[r²SCAN] underdense amorphous InGaZnO4 of density 5.53 g/cm³, Ga atom (bonded to 4 O; 3.78 Å from the defect) at interstitial H (charge +1; as a hydroxyl; nearest metals In at 2.6 Å, In at 2.6 Å, Zn at 2.8 Å, Ga at 3.0 Å and Ga at 3.0 Å) (remark: not checked against measurements; a learned potential made the glass; without the cell's charged background, about 0.2 eV higher per unit of positive charge; with the core hole its sign may differ): initial-state chemical shift of the Ga 1s binding energy from its mean in the defect-free film = 0.30 eV, defect-induced initial-state shift in the Ga 1s binding energy of the same atom = 0.08 eV